Calculated properties

GGA-PBEsol predicts that rhombohedral ordered MgTi0.5Zr0.5O3 (No. 146) has a theoretical energy band gap of 3.86 eV.
r²SCAN gives tetragonal VSi5C6 (No. 115) (+2.25% [001] uniaxial strain, lateral dimensions fixed) a theoretical energy band gap of 0.00 eV.